Task: estimate the r2SCAN+rVV10 result for non-polar orthorhombic (Pbcn) HfO2 with Sc on 6.25% of the cation sites and compensating vacancies on 1.56% of the O sites (clamped to the polar phase's (111) plane at +3% biaxial strain, in its own lowest orientation, one quasi-random Hf30Sc2O63 cell).
Answer: volume per cation site 35.89 Å³ and mean in-plane stress (positive if tensile) 2.3 GPa